Computed values

At the transition-state theory on optB88-vdW//r²SCAN+rVV10 level, the reaction Ru(EtCp)* + H2 → RuH* + EtCpH on methylated amorphous SiO2 (a model of SiOCH), with 2.8 Si-CH3 and 1.4 OH per nm², carrying the product of O-H* + Ru(EtCp)2 → O-Ru(EtCp)* + EtCpH (in-plane cell area 1.45 nm², pressure of the gas 10 Pa) (remark: not checked against measurements; a lower path may exist; a spin crossing wasn't calculated; one patch of a glass that a learned potential made; the precursor's own reaction is doubtful; the product can fall back, so it assumes a further step that takes 1 s; the slab may have a lower form) shows a log10 of the net rate per site in s⁻¹, ignoring competing reactions (150 °C) of -26.8, a log10 of the net rate per site in s⁻¹, ignoring competing reactions (250 °C) of -23.6, a log10 of the net rate per site in s⁻¹, ignoring competing reactions (350 °C) of -19.5 and a log10 of the net rate per site in s⁻¹, ignoring competing reactions (450 °C) of -15.6.